Calculated properties

According to r2SCAN+U, interstitial Zn in CeMn2Ge4O12 (P4/nbm) (remark: may include the filling of a band) has a binding energy of one added Zn atom of 0.57 eV and a voltage for one added Zn atom of 0.29 V. According to DFT-PBEsol, HfNb5C6 (C2/m) has a formation energy of -0.7 eV per atom. At the DFT-r2SCAN level, K3TcN3 (P2_1/c, no. 14) shows a density of 3.14 g/cm³, an energy above competing phases of -173 meV/atom and a cohesive energy of 3.70 eV/atom. According to r2SCAN+rVV10, Ag2ZnGeTe4(101) (I-4, no. 82) has a surface energy of 0.4 J/m². According to DFT-r2SCAN, Sc8Sb4S3 (R-3m) has a net magnetic moment of 0.0 μB per atom. At the r2SCAN+U level, lithium cobalt(II) phosphate (LiCoPO4) (Cc, no. 9) shows a density of 3.18 g/cm³ and an energy above competing phases of 6 meV/atom. At the DFT-r2SCAN level, FePt3Sb8 (P2/m, no. 10) shows a formation energy of -0.4 eV per atom. At the r2SCAN+rVV10 level, BiTe2 (C2/m, no. 12) shows a volume of 35 Å³ per atom.